| crystal | space group | functional | mixing energy relative to HfSnS2Se2 and HfSnTe2Se2 in the C2 structure [meV per atom] |
|---|---|---|---|
| triclinic ordered HfSnTe0.5S1.5Se2 | P1 | PBE | 2.716 |